{"formula": "TlFeTiS3", "sg": "P-1", "xc": "r2SCAN", "VB1–VB2 splitting in the spin channel of the VBM [eV]": 0.10}
{"formula": "triclinic SmKHP3O10", "sg": "P-1", "xc": "r2SCAN", "average Bader volume of K [Å³]": 20.9, "average Bader volume of Sm [Å³]": 14.8, "average Bader volume of H [Å³]": 1.4, "average Bader volume of P [Å³]": 2.9, "average Bader volume of O [Å³]": 16.3}